Calculated properties

When the reaction O-H* + Hf(OtBu)4 → O-Hf(OtBu)3* + tBuOH (Hf(OtBu)4 = tetrakis(tert-butoxo)hafnium) at a full inhibitor layer of (dimethylamino)trimethylsilane (bound by SiMe3(NMe2) + H* → SiC3H9* + C2H7N; 2.8 per nm²), less one molecule per cell, on amorphous SiO₂ film surface with an areal OH density of 4.1/nm² (1.45 nm² cell, gas at 10 Pa) is calculated with transition-state theory on r2SCAN+rVV10 (remark: not checked against measurements; one patch of a glass that a learned potential made; the slab has a lower form; with estimated vibrations), the base-10 logarithm of the product desorption rate constant in s⁻¹ at 250 °C is 9.8 and the log10 of the reaction probability per surface collision at 250 °C is -7.5.